The reaction O-H* + SnCl4 → O-SnCl3* + HCl on amorphous SiO2 with 4.1 OH per nm² (1.45 nm² cell) was studied in HSE06-D3(BJ)//r2SCAN+rVV10 (remark: not checked against measurements; one patch of a glass that a learned potential made; the slab has a lower form), where its reaction energy (from the separated reactants to the adsorbed products) equals -0.08 eV, its reaction energy (from the separated reactants to the separated products) equals 0.22 eV and its desorption energy of the gaseous product equals 0.31 eV.

An O atom (bonded to 3 In and 1 Ga at 1.86 to 2.44 Å) in amorphous In-Ga-Zn oxide (In:Ga:Zn = 2:1:1) (defect-free, quenched sample 3) was studied in HSE06 on r2SCAN geometries (remark: such values missed their lab check; a learned potential made the glass), where its quadrupole coupling C_Q of ¹⁷O equals -2.26 MHz.

Within rev-vdW-DF2, the reaction Mo((CH3)3CN)Cl* → Mo((CH3)3CN)* + Cl* on Mo(110) (remark: this method missed its lab check) is found to have an activation barrier from the adsorbed reactant of 0.36 eV.

Al/V co-substituted Pca2₁ HfO₂ (Al on 6.25% of cation sites, V on 6.25% of cation sites) (fully relaxed (zero stress), one Hf₂₈Al₂V₂O₆₄ SQS realization, single ferroelectric domain, Voigt axes 1 ∥ long lattice vector and 3 ∥ P counted from fluorite) was studied in r2SCAN (remark: not checked against measurements), where its elastic constant C11 equals 207 GPa, its elastic constant C22 equals 371 GPa, its elastic constant C33 equals 356 GPa, its elastic constant C23 equals 123 GPa, its elastic constant C13 equals 42 GPa and its elastic constant C12 equals 97 GPa.

Within r2SCAN+rVV10//rev-vdW-DF2, the dissociation step *CCHC(C)CH(C)O → *CCHC(C)CHO + *C on the (10-11) facet of Ru (remark: not checked against measurements) is found to have a reaction energy (each species adsorbed separately) of -1.20 eV.

Within detailed balance with unit sticking on optB88-vdW//rev-vdW-DF2, H₂O surface species on an Al₃Ti(110) slab with aluminum termination (remark: the same calculation in rev-vdW-DF2 missed its lab check on binding energies) is found to have a log10 of the desorption rate constant in s⁻¹ (200 °C) of 10.3, a log10 of the desorption rate constant in s⁻¹ (300 °C) of 11.0 and a log10 of the desorption rate constant in s⁻¹ (400 °C) of 11.5.

Within HSE06 ΔSCF, a Si atom (bonded to 3 O at 1.55 to 1.56 Å; 2.1 Å from the defect's centre; 3.9 Å into the amorphous SiO2 from the interface) at an O vacancy (charge +2; 2.1 Å into the amorphous SiO2 from the interface) in a stack of orthorhombic Hf0.5Zr0.5O2(100) on amorphous SiO2 (remark: atoms' shifts narrowly missed their lab check; one small model of the interface; the alloy is an ordered stand-in; includes a wider rearrangement of the stack; the frozen core made Si's shifts 12% too large in test molecules) is found to have a core-level Si 2p binding-energy shift (relative to the same atom without the defect) of 2.55 eV.

Within transition-state theory on ωB97M-V//r2SCAN+rVV10, the reaction O-H* + O-Hf(NEtMe)3* → (O)2Hf(NEtMe)2* + HNEtMe (later ligand exchange; following O-H* + Hf(NEtMe)4 → O-Hf(NEtMe)3* + HNEtMe; the grafted Hf is bonded to one O and one OH of the surface) on hydroxylated hexagonal La2O3(0001), with 10.0 OH per nm² (1.20 nm² cell) (remark: r2SCAN+rVV10 missed its lab check on barriers) is found to have a log10 of the rate constant of crossing the barrier in s⁻¹ (100 °C) of 10.3, a log10 of the rate constant of crossing the barrier in s⁻¹ (200 °C) of 10.8, a log10 of the rate constant of crossing the barrier in s⁻¹ (300 °C) of 11.2 and a log10 of the rate constant of crossing the barrier in s⁻¹ (400 °C) of 11.4.

the reaction Al(CH3CH(CH2)CH3)2(acac)* → Al(CH3CH(CH2)CH3)(acac)* + CH3CH(CH2)CH3* on Al/Co-terminated CoAl(110) (acac: acetylacetonate) was studied in harmonic transition-state theory on optB88-vdW//rev-vdW-DF2 (remark: the same calculation in rev-vdW-DF2 missed its lab check on barriers; the program warned about an electronic state; an earlier saddle may be higher), where its log10 of the forward rate constant in s⁻¹ (200 °C) equals 4.2, its log10 of the forward rate constant in s⁻¹ (300 °C) equals 5.7, its log10 of the forward rate constant in s⁻¹ (400 °C) equals 6.8, its log10 of the backward rate constant in s⁻¹ (300 °C, per site at unit coverages) equals -0.4 and its log10 of the reaction probability per collision from the gas (300 °C) equals 0.0.

Within r2SCAN-D4//ωB97X-D3(BJ), the gas-phase dissociation W(vinyl)Cl5 → WCl5 + C2H3 (remark: not checked against measurements) is found to have a bond dissociation energy at 0 K of 1.47 eV.

Within r2SCAN+rVV10//PBE0-D3(BJ), the gas-phase reaction CH2CHCCH → CHCCCH + H2 (remark: not checked against measurements) is found to have a reaction enthalpy at 298 K of 175.5 kJ/mol.

dissociative electron capture by gaseous CH₃CHF to give CH₃CF + H⁻ (parent molecule: 1-fluoroethyl radical) was studied in B2GP-PLYP-D3(BJ)//ωB97X-D3(BJ) (remark: not checked against measurements), where its thermochemical threshold energy at 0 K equals 3.29 eV.

Within B2GP-PLYP-D3(BJ)//ωB97X-D3(BJ), the gas-phase dissociative electron attachment e⁻ + SnMeCl3 → SnMeCl2⁻ + Cl (remark: not checked against measurements) is found to have a thermochemical threshold energy at 0 K of 0.59 eV.

Within RPBE//rev-vdW-DF2, Al(CH₃CH(CH₂)CH₃)(CH₂CHCH₂)(ads) on IrAl(110) terminated by a mixed Al/Ir layer (remark: the same calculation in rev-vdW-DF2 missed its lab check) is found to have a formation energy (against Al(s), CH4(g) and H2(g)) of 5.28 eV.

the formation of SiF(NH₂)₃ and Si(OH)₃(NH₂) from HF and Si(NH₂)₃(NHSi(OH)₃) in an aqueous medium (1 molar in pure water, molecules treated as undissociated, explicit solvent omitted) was studied in ωB97M-V/SMD//B3LYP-D4 (remark: checked against only a few measurements; the continuum hydrates HF too weakly), where its Gibbs energy of reaction at 25 °C equals -85.6 kJ/mol and its electronic energy of reaction equals -63.8 kJ/mol.

Within r2SCAN+rVV10, Al₀.₇₅Sc₀.₂₅N (wurtzite), Ga content 8.33% of cation sites ((0001) thin film under -1% biaxial strain, one quasirandom Al₃₂Sc₁₂Ga₄N₄₈ supercell, monodomain state) (remark: this method missed its lab check) is found to have a piezoelectric constant d33,f of a clamped film (along its normal) of 6.52 pm/V.

aqueous-phase scission of the silicon–germanium bond in SiH(SiH₃)₂-GeH₃ (a molecular model for SiGe) by the F⁻ ion (with 3 extra explicit water molecules and 1 M etchant, via an associative route) was studied in PBE0-D3(BJ)/SMD//B3LYP-D4 (remark: this method missed its lab check; ωB97M-V's barriers for Ge and SiGe are far above those from measured etch rates), where its Gibbs energy barrier at 25 °C (largest rise from the reactants or any minimum reached first) equals 107.3 kJ/mol and its log10 of the Eyring rate per bond in s⁻¹ (25 °C, 1 mol/L of etchant) equals -6.0.

Within BEEF-vdW on rescaled rev-vdW-DF2 geometries, N in place of one Ti atom in the top plane of the Ti(0001) surface (N relaxes off the site) (remark: the same calculation in rev-vdW-DF2 missed its lab check on pure metals; magnetic, but relaxed without spin) is found to have a substitution energy (N taken from gaseous NH3 minus 3/2 H2, Ti returned to solid Ti) of -1.55 eV and a segregation energy (from the like site 4.5 Å deep, negative if this site is favored) of -1.32 eV.

Within r2SCAN+rVV10, polar o-Hf₀.₅Zr₀.₅O₂ with 25% of the cations replaced by Ce (zero stress, one Hf₁₂Zr₁₂Ce₈O₆₄ special quasirandom structure (SQS)) is found to have a volume per cation site of 35.49 Å³ and a mean polar displacement of the anions from their fluorite sites of 0.228 Å.

MoCl5 adsorbed on a full inhibitor layer of pivalic acid (bound by tBuCOOH + OH* → C5H9O2* + H2O; 3.6 per nm²), less one molecule per cell, on amorphous Al2O3 with 7.2 OH per nm² (1.11 nm² cell) was studied in transition-state theory on r2SCAN+rVV10 (remark: not checked against measurements; one patch of a glass that a learned potential made; the slab has a lower form; with estimated vibrations), where its Arrhenius activation energy of molecular desorption (400 °C) equals 0.64 eV, its log10 of the prefactor of molecular desorption in s⁻¹ (400 °C) equals 16.5, its log10 of the rate constant of molecular desorption in s⁻¹ (250 °C) equals 10.3, its log10 of the rate constant of molecular desorption in s⁻¹ (400 °C) equals 11.8 and its log10 of the rate constant of molecular desorption in s⁻¹ (550 °C) equals 12.6.

dissociative electron capture by gaseous ZrClBr₃ to give ZrBr₃ + Cl⁻ was studied in CCSD(T)//ωB97X-D3(BJ) (remark: not checked against measurements), where its thermochemical threshold energy at 0 K equals 1.35 eV.

An O atom (neighbours Zn at 1.93 Å (which has 4 O), In at 2.11 Å (5 O), In at 2.14 Å (5 O); H at 2.25 Å; 2.25 Å from the defect) at interstitial H (charge 0; as H on metal; nearest metals Zn at 1.7 Å, In at 2.5 Å, In at 2.7 Å, Zn at 2.9 Å and In at 3.1 Å) in amorphous phase of In-Ga-Zn-O with 4:1:1 cation stoichiometry was studied in r2SCAN (remark: a learned potential made the glass; the structure isn't a minimum in HSE06; this form is never the stable one in HSE06), where its isotropic ¹⁷O hyperfine coupling equals -52.0 MHz, its principal ¹⁷O hyperfine value (smallest in size) equals -22.0 MHz, its principal ¹⁷O hyperfine value (middle in size) equals -22.0 MHz and its principal ¹⁷O hyperfine value (largest in size) equals -113 MHz.

the Σ19 (116)[1-10] symmetric tilt grain boundary in CsCl-type RuAl was studied in LDA + Landauer transport (remark: the same calculation in r2SCAN missed its lab check on pure metals' clean boundaries; its magnetic state is unsure), where its specific resistance equals 0.582 fΩ m², its mean electron reflection probability equals 43.0 % and its Landauer conductance per area equals 0.7394 ×10¹⁵ S/m².

A C atom (bonded to H, 2 C and Pt, and to Ti of the surface) of intact adsorbed Pt(MeCp)Me3 on clean (001) face of TiSi₂ in the C54 structure (areal coverage of 0.64 per square nanometer) was studied in r2SCAN+rVV10 (remark: the thin slab distorts; the surface is metastable, as it has a lower form; partly dissociated, with a bond stretched by over 18%; at best metastable, as a reacted form is lower), where its bond length C-H equals 1.09 Å, its shortest bond length C-C equals 1.46 Å, its longest bond length C-C equals 1.47 Å, its bond length C-Pt equals 2.28 Å, its bond length C-Ti (to the surface) equals 2.52 Å and its height above the adsorbate-free surface's top heavy atom equals 2.8 Å.